HfO2 (010) surface (P21212), film thickness 10.3 Å | PET-MAD-S 1.6 (machine-learned potential) | surface energy 3.05 J/m²
Nb (311) surface, film thickness 5.5 Å | EAM (force field) | surface energy 2.25 J/m²; vs experiment: Nb (Im-3m): mean surface energy 2.1 J/m² (high temperature, near melting point)
IrNiCuAl3 (110) surface (P4mm), film thickness 4.2 Å | BLYP (remark: doubtful: it includes the strain energy of another functional's geometry) | surface energy 1.08 J/m²
TiGeO4 (010) surface (Cmmm), film thickness 6.5 Å | MACE-MPA-0 (machine-learned potential) | surface energy 0.58 J/m²
InAl2SbAs2 (100) surface (Imm2), film thickness 4.2 Å | DFT-r2SCAN | surface energy 0.54 J/m²
HfZr (11-20) surface (P-6m2), film thickness 8.0 Å | DFT-PBE | surface energy 1.75 J/m²
FeB-type TiSi (Pnma), (001) surface, 7.5 Å film | PET-OMat-S (machine-learned potential) | surface energy 2.32 J/m²
AlAs (110) surface, film thickness 10.1 Å | DFT-PBEsol | surface energy 0.82 J/m²
Si2CGe (Cm), (010) surface, 5.2 Å film | DFT-PBE (remark: doubtful: it includes the strain energy of another functional's geometry) | surface energy 0.85 J/m²
Al2SiO5 (Cmcm), (001) surface, 4.5 Å film | DFT-PBE (remark: doubtful: it includes the strain energy of another functional's geometry) | surface energy 1.79 J/m²
Ag2S (Cmcm), (010) surface, 3.5 Å film | DFT-r2SCAN | surface energy 0.21 J/m²
Na3Ag2Cl5 (100) surface (C2/m), film thickness 5.7 Å | DFT-PBE | surface energy 0.36 J/m²
NiAs-type ScTe (10-10) surface, film thickness 14.0 Å | DFT-PBEsol | surface energy 0.72 J/m²
wurtzite BP (10-10) surface (P63mc), film thickness 11.0 Å | rSCAN (remark: doubtful: it includes the strain energy of another functional's geometry) | surface energy 1.61 J/m²
A7 Sb (11-20) surface, film thickness 4.4 Å | DFT-r2SCAN (remark: doubtful: it includes the strain energy of another functional's geometry) | surface energy 0.28 J/m²
TiNb (I41/amd), (110) surface, 9.1 Å film | DFT-PBEsol | surface energy 2.07 J/m²